Calculated properties

At the r2SCAN meta-GGA level, trigonal Be8PtV3 (P3m1) shows an unscreened Drude ħω_p of 1.56 eV, a minimum Drude plasma frequency over polarization directions of 1.48 eV, a lowest plasmon energy of 20.59 eV, a solar absorptance of an opaque sample of 44 %, a fraction of daylight transmitted by a 10-nm-thick film of 19 % and a width of the photon-energy range with hyperbolic dispersion of 0.00 eV.
According to r2SCAN meta-GGA, CePd2Si2 (I4/mmm) has an unscreened Drude ħω_p of 3.80 eV, a minimum Drude plasma frequency over polarization directions of 3.47 eV, a lowest plasmon energy of 14.71 eV, a Q_LSP (−ε′/ε″) at 633 nm of 0.55, a solar absorptance of an opaque sample of 41 % and a fraction of daylight transmitted by a 10-nm-thick film of 41 %.
According to r2SCAN meta-GGA, orthorhombic Ag4Mg4Sr3 (Immm) has an unscreened Drude ħω_p of 4.05 eV, a minimum Drude plasma frequency over polarization directions of 3.67 eV, a lowest plasmon energy of 4.89 eV, a width of the transparency window above the plasmon of 0.00 eV, a Q_LSP (−ε′/ε″) at 633 nm of 1.5 and a solar absorptance of an opaque sample of 24 %.
According to r2SCAN meta-GGA, hexagonal ZnCuTi (P-6m2) has an unscreened Drude ħω_p of 4.40 eV, a minimum Drude plasma frequency over polarization directions of 2.55 eV, a lowest plasmon energy of 15.26 eV, a Q_LSP (−ε′/ε″) at 633 nm of 0.53, a solar absorptance of an opaque sample of 37 % and a fraction of daylight transmitted by a 10-nm-thick film of 24 %.
According to r2SCAN meta-GGA, orthorhombic Cu2MgY2 (Immm) has an unscreened Drude ħω_p of 4.41 eV, a minimum Drude plasma frequency over polarization directions of 3.14 eV, a lowest plasmon energy of 12.18 eV, a Q_LSP (−ε′/ε″) at 633 nm of 0.76, a solar absorptance of an opaque sample of 35 % and a fraction of daylight transmitted by a 10-nm-thick film of 37 %.
At the r2SCAN meta-GGA level, orthorhombic Ga8Pd2Ni3 (Cmmm) shows an unscreened Drude ħω_p of 5.93 eV, a minimum Drude plasma frequency over polarization directions of 5.56 eV, a lowest plasmon energy of 14.94 eV, a Q_LSP (−ε′/ε″) at 633 nm of 0.53, a solar absorptance of an opaque sample of 32 % and a fraction of daylight transmitted by a 10-nm-thick film of 33 %.
At the r2SCAN meta-GGA level, tetragonal VTiCu6Se8 (P-4m2) shows an unscreened Drude ħω_p of 1.68 eV, a lowest plasmon energy of 17.11 eV, a solar absorptance of an opaque sample of 73 %, a fraction of daylight transmitted by a 10-nm-thick film of 55 %, a width of the photon-energy range with hyperbolic dispersion of 0.00 eV and a mean imaginary part of the interband dielectric function from 800 to 2500 nm of 1.2.
According to r2SCAN meta-GGA, monoclinic Zn2Ag8Ca (C2/m) has an unscreened Drude ħω_p of 5.85 eV, a minimum Drude plasma frequency over polarization directions of 5.20 eV, a Q_LSP (−ε′/ε″) at 633 nm of 1.2, a solar absorptance of an opaque sample of 22 %, a fraction of daylight transmitted by a 10-nm-thick film of 28 % and a width of the photon-energy range with hyperbolic dispersion of 0.00 eV.
At the r2SCAN meta-GGA level, tetragonal AgYAs2 (I4/mmm) shows an unscreened Drude ħω_p of 5.05 eV, a minimum Drude plasma frequency over polarization directions of 1.10 eV, a lowest plasmon energy of 15.84 eV, a solar absorptance of an opaque sample of 48 %, a fraction of daylight transmitted by a 10-nm-thick film of 33 % and a width of the photon-energy range with hyperbolic dispersion of 0.83 eV.
According to r2SCAN meta-GGA, rhombohedral AlCuRu2Sc4 (R-3m) has an unscreened Drude ħω_p of 4.30 eV, a minimum Drude plasma frequency over polarization directions of 4.14 eV, a lowest plasmon energy of 13.86 eV, a solar absorptance of an opaque sample of 45 %, a fraction of daylight transmitted by a 10-nm-thick film of 27 % and a width of the photon-energy range with hyperbolic dispersion of 0.00 eV.
At the r2SCAN meta-GGA level, orthorhombic GaNiPr (Pnma) shows an unscreened Drude ħω_p of 2.87 eV, a minimum Drude plasma frequency over polarization directions of 2.76 eV, a lowest plasmon energy of 13.61 eV, a solar absorptance of an opaque sample of 44 %, a fraction of daylight transmitted by a 10-nm-thick film of 22 % and a width of the photon-energy range with hyperbolic dispersion of 0.00 eV.
At the r2SCAN meta-GGA level, tetragonal AuCu6Ni (P4/mmm) shows an unscreened Drude ħω_p of 6.14 eV, a minimum Drude plasma frequency over polarization directions of 6.07 eV, a Q_LSP (−ε′/ε″) at 633 nm of 0.83, a solar absorptance of an opaque sample of 27 %, a fraction of daylight transmitted by a 10-nm-thick film of 29 % and a width of the photon-energy range with hyperbolic dispersion of 0.00 eV.
According to r2SCAN meta-GGA, orthorhombic InIr2Ba2 (Immm) has an unscreened Drude ħω_p of 3.26 eV, a minimum Drude plasma frequency over polarization directions of 1.84 eV, a lowest plasmon energy of 10.62 eV, a solar absorptance of an opaque sample of 50 %, a fraction of daylight transmitted by a 10-nm-thick film of 30 % and a width of the photon-energy range with hyperbolic dispersion of 0.00 eV.
At the r2SCAN meta-GGA level, orthorhombic TlCd2Ca3 (Cmmm) shows an unscreened Drude ħω_p of 5.87 eV, a minimum Drude plasma frequency over polarization directions of 5.64 eV, a lowest plasmon energy of 8.99 eV, a Q_LSP (−ε′/ε″) at 633 nm of 0.69, a solar absorptance of an opaque sample of 31 % and a fraction of daylight transmitted by a 10-nm-thick film of 39 %.
At the r2SCAN meta-GGA level, cubic AlPdScLi (F-43m) shows an unscreened Drude ħω_p of 3.97 eV, a lowest plasmon energy of 1.12 eV, a width of the transparency window above the plasmon of 0.00 eV, a solar absorptance of an opaque sample of 53 %, a fraction of daylight transmitted by a 10-nm-thick film of 30 % and a mean imaginary part of the interband dielectric function from 800 to 2500 nm of 4.4.
According to r²SCAN+rVV10, rhombohedral Sn3InTl3S8 (R-3m) has an unscreened Drude ħω_p of 2.76 eV, a minimum Drude plasma frequency over polarization directions of 2.58 eV, a lowest plasmon energy of 15.17 eV, a solar absorptance of an opaque sample of 70 %, a fraction of daylight transmitted by a 10-nm-thick film of 53 % and a width of the photon-energy range with hyperbolic dispersion of 0.00 eV.